crystal	case	method	length of the S–Ga bond at the defect center in a supercell of 64 lattice sites with single-k-point sampling [angstrom]
CuAu-I ordered In₀.₅Ga₀.₅As	S–vacancy complex (S_{As}–V_{Ga}), mostly random alloy modeled as a (001) monolayer superlattice of In and Ga, -2 charge state, Cs point symmetry	RPBE at r²SCAN's lattice	2.376